DFT results

Ca3(BO3)2 (R-3c), p-type conduction by HSE06 + spin-orbit coupling → Seebeck coefficient S at T = 900 K and doping concentration 1e+18 cm⁻³ 780 μV K⁻¹, Seebeck coefficient S at T = 900 K and doping concentration 1e+19 cm⁻³ 581 μV K⁻¹, Seebeck coefficient S at T = 900 K and doping concentration 1e+20 cm⁻³ 383 μV K⁻¹, Seebeck coefficient S at T = 900 K and doping concentration 1e+21 cm⁻³ 189 μV K⁻¹
SiSeS (Ima2) by r²SCAN+rVV10 and r²SCAN → Raman shift of the strongest line 320 cm⁻¹, area % of the strongest Raman peak 50, absolute Raman scattering efficiency of the strongest line 1000 ×10⁻⁹ per cm per sr, summed Raman efficiency ΣS_i (all peaks) 2000 ×10⁻⁹ per cm per sr, average electronic contribution to the dielectric constant 4.28